crystal & theory & minimum Rh–Rh separation [angstrom] \\
\hline
the Σ3 (112)[1-10] symmetric tilt grain boundary in fcc Rh & r2SCAN & 2.59 \\